crystal & symmetry & case & method & remark & result \\
\hline
Li3 P1 S4 & No. 121 & - & optB88-vdW & without LO-TO splitting & ω$_{max}$(Γ) 507 cm-1 \\
ordered Sc$_{0.5}$In$_{0.5}$N & No. 123 & -1% strain applied along the [001] axis & GGA-PBEsol & - & energy relative to the unstrained structure 0.921 meV per atom; σ$_{uniaxial}$ (tensile > 0) -2.454 GPa \\